First-principles data

Gd4PdGa12 (Im-3m), Si substituting for Ga (9-fold site), 1 in 24 | DFT-PBEsol (remark: doubtful) | substitution energy: 0.20 eV
Sc4BiTe2Se (P2/m), S substituting for Se, 1 in 4 | hybrid DFT (HSE06) | substitution energy: -0.74 eV
rhombohedral SnGe<sub>11</sub> (R3, no. 146), arsenic at the germanium position (site 2 of 7), on 1 of 44 sublattice sites | DFT-PBEsol | substitution energy: 0.45 eV
hexagonal Ti<sub>6</sub>Ga<sub>2</sub>C (P-62m, no. 189), tantalum at the titanium position (14-fold site), on 1 of 18 sublattice sites | r2SCAN+D3(BJ)+SOC (remark: doubtful: it includes the strain energy of another functional's geometry) | substitution energy: 0.31 eV
2H-WSe2 (P63/mmc), Ni substituting for W, 1 in 18 | r2SCAN+rVV10 (remark: doubtful: it includes the strain energy of another functional's geometry) | substitution energy: 3.57 eV
monoclinic SrCa<sub>2</sub>Pt<sub>9</sub> (C2/m, no. 12), magnesium at the calcium position, on 1 of 6 sublattice sites | DFT-PBEsol | substitution energy: 1.20 eV
Cu3TeS3F (R3m), Se substituting for Te, 1 in 4 | DFT (r2SCAN) | substitution energy: 0.29 eV
tetragonal ZrFeMnSi2 (#119), Ti on the Zr site (TiZr), site fraction 1/5 | DFT (r2SCAN) | substitution energy: 0.98 eV
monoclinic Cs<sub>3</sub>HSe<sub>2</sub>O<sub>8</sub> (C2/m, no. 12), potassium at the cesium position (9-fold site), on 1 of 6 sublattice sites | DFT-PBEsol | substitution energy: 0.23 eV
hexagonal Mo<sub>2</sub>Ru<sub>3</sub>Co<sub>3</sub> (P-6m2, no. 187), manganese at the molybdenum position (site 2 of 2), on 1 of 6 sublattice sites | PET-OMat-S (machine-learned potential) | substitution energy: 0.48 eV
A15 Mo3Si (Pm-3n), Rh substituting for Mo, 1 in 24 | DFT (LDA) (remark: doubtful: it includes the strain energy of another functional's geometry) | substitution energy: 0.79 eV
spinel ZnGa<sub>2</sub>O<sub>4</sub> (Fd-3m, no. 227), selenium at the oxygen position, on 1 of 16 sublattice sites | MACE-MPA-0 (machine-learned potential) | substitution energy: 4.41 eV